Computed values

| compound | space group | functional | result |
|---|---|---|---|
| monoclinic CsZnInCl4 | P2_1/m | r²SCAN + spin-orbit coupling | spin splitting ΔE_VB 0.00 meV; spin-splitting coefficient α_VB 0.00 eV Å; magnitude of the conduction-band spin splitting 0.00 meV; coefficient α of the linear-in-k spin splitting in the conduction band 0.00 eV Å |
| orthorhombic Cs2CuMnSe4 | Fddd | r²SCAN+rVV10 | V_zz at the Se nucleus -15.7 ×10²¹ V/m²; EFG asymmetry parameter η at the Se site 0.80 |
| orthorhombic ZnInSnSe4 | Imma | r²SCAN+rVV10 | reflectance at a wavelength of 450 nm 33 %; reflectance at a wavelength of 550 nm 29 %; reflectance at a wavelength of 633 nm 27 %; reflectance at a wavelength of 650 nm 26 % |
| SrBiO3 | P21/c | r²SCAN shifted to the HSE06 gap | calculated optical absorption onset relative to E_g 0.83 eV; direct absorption edge (α = 10 μm⁻¹) 2.07 eV; α_dir(589 nm) 20 per μm; limiting efficiency of a 0.5-micrometre-thick solar cell based on the direct absorption spectrum 11.3 % |
| TbRh3B | Pm-3m | r²SCAN | real part of the dielectric function at 633 nm 14; imaginary part of the dielectric function at 633 nm 28 |
| NiAs-type NiTe | P63/mmc | r²SCAN | number of 3d electrons per nickel atom in filled states 8.9; centroid of the occupied Ni 3d PDOS (E_F = 0) -2.22 eV; number of 5s electrons per tellurium atom in filled states 1.9; centroid of the occupied Te 5s PDOS (E_F = 0) -12.39 eV; number of 5p electrons per tellurium atom in filled states 4.3; centroid of the occupied Te 5p PDOS (E_F = 0) -4.47 eV |
| trigonal TlPuVCl6 | P-31c | r²SCAN+U+rVV10 | distance to the convex hull 66 meV atom⁻¹; ρ 4.39 g cm⁻³; ΔH_f (incl. SOC) -1.796 eV atom⁻¹ |
| orthorhombic La3TeO7 | Cmcm | r²SCAN | real part of the dielectric function at 633 nm 4.6; imaginary part of the dielectric function at 633 nm 0.03 |
| tetragonal Cu2MnGe | P4/mmm | r²SCAN | cell volume per atom 13.0 Å^3/atom |
| orthorhombic La3CrS6 | Pnnm | r²SCAN | C11 127 GPa; C12 60.3 GPa; C13 50.6 GPa; C22 107 GPa; C23 50.0 GPa; C33 150 GPa |
| monoclinic Rb2PrPmSe4 | P2/m | r²SCAN+rVV10 | number of 4p electrons per rubidium atom in filled states 6.0; mean energy of the filled rubidium 4p states measured from the valence band edge -10.30 eV; number of 5d electrons per praseodymium atom in filled states 1.8; number of 5d electrons per promethium atom in filled states 1.8; number of 4p electrons per selenium atom in filled states 4.9; mean energy of the filled selenium 4p states measured from the valence band edge -1.33 eV |
| MgCo4(P2O7)4 | P1 | r²SCAN+U | electron effective mass along a direction 3° from [001] 28 m0 |
| tetragonal LaSn2Ge | P4/mmm | r²SCAN | ħω_p 6.89 eV; Fermi-surface rms average of v_F 9.39 ×10⁵ m/s; ρ·λ 10.5 ×10⁻¹⁶ Ω m²; min. plasma freq. 6.67 eV; plasma frequency along the direction where it is highest 7.31 eV; figure of merit ρλ along the optimal transport axis 9.33 ×10⁻¹⁶ Ω m² |
| rhombohedral sodium gadolinium sulfide (NaGdS2) | R-3m | r²SCAN | maximum local spin magnetic moment μ_spin within a sphere 6.97 μB |
| Ti3Mn2Ga3 | P-62m | r²SCAN | net spin moment 0.45 μ_B/atom |
| monoclinic Cs3YF7 | Cm | r²SCAN | effective mass of electrons 7.20 m0 |